Calculated properties

formula & space group & theory & lightness (L*) & CIELAB a* & CIELAB b* (+ yellow, − blue) & chroma in the CIE L*a*b* colour space \\
\hline
CaIr2In9 & P6/mmm & DFT-r2SCAN & 83 & 0.00 & 1 & 1 \\
ScMg14Zn & P4/mmm & DFT-r2SCAN & 94 & -1 & 1 & 1 \\
orthorhombic CuSn$_{6}$Sr$_{2}$ & Amm2 & DFT-r2SCAN & 82 & 2 & 4 & 4 \\
tetragonal AlPd$_{6}$Y & P4/mmm & DFT-r2SCAN & 81 & -3 & 0.00 & 3 \\
Ni3GeAs & Pmmn & DFT-r2SCAN & 74 & 2 & 9 & 9 \\
tetragonal Cr$_{4}$Nb$_{5}$Ru & P4/mmm & DFT-r2SCAN & 82 & -1 & 0.00 & 1 \\
orthorhombic H$_{9}$KReSr & Pnma & DFT-r2SCAN & 47 & -2 & 15 & 15 \\
Pa2ZnSi3 & P-6m2 & DFT-r2SCAN & 75 & 0.00 & -2 & 2 \\